| Formula | Space group | Functional | Remark | Heat of formation [eV/atom] |
|---|---|---|---|---|
| boron subarsenide (B₆As) | R-3m | r²SCAN | doubtful: it includes the strain energy of another functional's geometry | -0.21 |
| Mo₂Si₆W | Immm | RPBE | doubtful: it includes the strain energy of another functional's geometry | -0.39 |
| MoTe₄Zr | P2₁/m | MACE-MPA-0 (machine-learned potential) | doubtful: it includes the strain energy of another functional's geometry | -0.55 |
| Pb2SiGeO6 | Cm | DFT-LDA | - | -1.77 |
| NiPtSi₂ | Pmc2₁ | r²SCAN | - | -0.58 |
| GeO₄Ti | Cmmm | GGA-PBE | - | -2.30 |
| Ba₂Hf₄O₁₂PbSr | I4/mmm | r²SCAN | - | -3.51 |
| Al₂CoNi | Pmma | BLYP | doubtful: it includes the strain energy of another functional's geometry | -0.58 |